| crystal | case | functional | remark | energy of reaction of ½N2 with the oxygen vacancy of charge 0 to give a filled site of charge -1 (Fermi level at the bottom of the conduction band, negative if energetically favourable) [eV] | energy of reaction of ½N2 with the oxygen vacancy of charge +2 to give a filled site of charge -1 (Fermi level at the bottom of the conduction band, negative if energetically favourable) [eV] |
|---|---|---|---|---|---|
| nitrogen substituting for oxygen in amorphous InGaZnO4 with a low density of 5.53 g/cm³ | where the host O had one 1.98 Å bond to Zn and three bonds to In of 2.15, 2.40 and 2.40 Å | HSE06 (relaxed in HSE06) | a learned potential made the glass; not checked against measurements, and a related check on crystals missed; one site in one model | 1.41 | 1.45 |